crystal & system & theory & remark & result \\
\hline
reaction Ru(C6H6)(chd)* → Ru(cyclo[CH2CHCHCHCHCH])(C6H6)* + H* on Ru(10-15) & chd: 1,3-cyclohexadiene & r2SCAN+rVV10//rev-vdW-DF2 & the same calculation in rev-vdW-DF2 missed its lab check; an adsorbate's ring lies on the surface, and has nearly left its metal; DFT didn't follow the whole path & forward activation barrier from the adsorbed reactant 0.41 eV \\
the reaction Al(CH3)2Cl* → Al(CH3)Cl* + CH3* on Al-terminated Al3Ta(110) precovered with 8.6 CH3O per nm² & 1.4 nm² cell & rev-vdW-DF2 & this method missed its lab check on clean surfaces' barriers; an adsorbed state may be short-lived; the layer has a lower arrangement that the search missed; the surface itself rearranges; the layer rearranges into a higher form than its reference, and a lower one may exist & forward activation barrier from the adsorbed reactant 1.71 eV \\
AlH$_{2}$I* → AlH$_{2}$* + I* on the Al-terminated NiAl(100) surface & - & rev-vdW-DF2 & this method missed its lab check & forward activation barrier from the adsorbed reactant 0.05 eV; apparent activation energy relative to the gas-phase reactant -2.80 eV \\
the reaction Al(CH3CH(CH2)CH3)3* → Al(CH3CH(CH2)CH3)2* + CH3CH(CH2)CH3* on Al-terminated RuAl(100) precovered with 1.9 (EtCp) per nm² & 1.61 nm² cell & optB88-vdW//rev-vdW-DF2 & the same calculation in rev-vdW-DF2 missed its lab check on clean surfaces' barriers; the layer rearranges into a lower form than its reference; counts from the reactant's rearranged layer; the top may be too high, as its layer is in a higher form than the reactant's; the search may have missed a lower arrangement of the layer & forward activation barrier from the adsorbed reactant 0.68 eV \\